DFT results

DFT-PBE run on face-centered cubic Pd finished: lattice constant a = 3.946 Å, density = 11.50 g/cm³, mean distance to the nearest neighbour = 2.790 Å, mean distance from Pd to its 12 nearest neighbours = 2.790 Å [expt.: a = 3.89 Å (cubic), density 12.02 g/cm³ (wrought metal)]